## In2 Mg1 Na2 S5 (R3m, #160)
r²SCAN results
magnetic moment: 0.00 Bohr magnetons per atom

## As1 O5 V1 (Cc, #9)
r2SCAN+U results
magnetic moment: 0.00 Bohr magnetons per atom

## YBiTe3 (R3m)
optB86b-vdW results
magnetic moment: 0.00 Bohr magnetons per atom

## Mo1 S1 Te1 (Pnma, #62)
r2SCAN+D4 results
magnetic moment: 0.00 Bohr magnetons per atom

## Au2 Ba2 O5 (P4₂/m, #84)
GGA-PBE results
magnetic moment: 0.00 Bohr magnetons per atom

## F6 Fe1 Li1 Mg1 (R3, #146)
r2SCAN+U results
magnetic moment: 0.00 Bohr magnetons per atom

## Ir1 La2 Si3 (P6/mmm, #191)
r²SCAN results
magnetic moment: 0.00 Bohr magnetons per atom

## Cs4 O1 Pt2 (C2/m, #12)
r2SCAN+rVV10 results
magnetic moment: 0.00 Bohr magnetons per atom

## Cu3 Li1 S4 Ti1 (P4̄3m, #215)
r2SCAN+rVV10 results
magnetic moment: 0.00 Bohr magnetons per atom

## La2Zn15Ga2 (R-3m)
r²SCAN results
magnetic moment: 0.00 Bohr magnetons per atom

## Cs2 O8 Ta2 V1 (P4bm, #100)
r2SCAN+U results
magnetic moment: 0.00 Bohr magnetons per atom

## Cl3 Sr1 Tl1 (Pnma, #62)
r2SCAN+rVV10 results
magnetic moment: 0.00 Bohr magnetons per atom

## Mg2CdP2 (P-3m1)
r²SCAN results
magnetic moment: 0.00 Bohr magnetons per atom

## BaCr2Te4 (C2/m)
r²SCAN results
remark: the magnetic order is undecided
magnetic moment: 0.00 Bohr magnetons per atom

## F3 Fe1 (R3, #146)
r2SCAN+U results
magnetic moment: 0.00 Bohr magnetons per atom

## Ba8PdP (P-6m2)
r²SCAN results
magnetic moment: 0.03 Bohr magnetons per atom